Simulation summary

When MgMoCu2 [P4/mmm] is calculated with TM, the formation energy is 0.16 eV atom⁻¹.
We ran PBEsol on Zr2NiAl [Pmm2, no. 25] and found that its bulk modulus B is 110 GPa.
We ran vdW-DF2 on Mg3Zn3S2Te2Se2 [Cm, no. 8] and found that its V/N is 27.6 Å3/atom.
We ran LDA on HfZr2SiC4 [P3m1, no. 156] (+0.75% biaxial strain in the (11-20) plane) and found that its ΔE vs. the undeformed cell is 1.412 meV per atom and its mean biaxial stress (tension positive) is 2.117 GPa.
When RuCu8 [I4/mmm] is calculated with N12, the V/N is 11.9 Å3/atom.
We ran HSE06 on Al4P3As [P-4m2, no. 115] (+2% biaxial strain in the (001) plane, other dimensions held) (remark: without LO-TO splitting) and found that its highest-frequency Γ mode without LO–TO splitting is 452 cm^-1.
When BaCO3 [Imm2] is calculated with PBEsol, the softest optical mode frequency at q = 0 (negative if unstable) is 67.56 cm^-1.
When PdPt3Ge4 [Pm, no. 6] is calculated with PET-MAD-S 1.6 (machine-learned potential), the polycrystalline transverse sound velocity is 2.002 km/s and the elastic-constant Debye temperature T_D is 263.3 K.
When A15 Cr3Ge is calculated with CHGNet 0.3.0 (machine-learned potential) (remark: without LO-TO splitting), the highest-frequency Γ mode without LO–TO splitting is 203 cm^-1.
When AcScSO6 [P312, no. 149] is calculated with r2SCAN+D3(BJ), the hole effective mass (harmonic mean over directions) is 1.236 m0.
Experiment gives unstrained HfSe2 (P-3m1) a = 3.75, c = 6.16 Å (X-ray diffraction) and a density of 7.46 g/cm³. When 1T-hafnium diselenide (-0.75% biaxial strain in the (0001) plane) is calculated with r2SCAN+D3(BJ), the a-axis length is 3.716 angstrom, the c-axis length is 6.219 angstrom, the density ρ is 7.513 g/cm^3, the mean nearest-neighbour distance is 2.656 angstrom, the minimum distance from Hf to its nearest neighbors is 2.656 angstrom and the longest Hf bond length in the first coordination shell is 2.656 angstrom.
We ran r²SCAN on CaNi3Zn2 [P6/mmm, no. 191] and found that its V/N is 14.5 Å3/atom.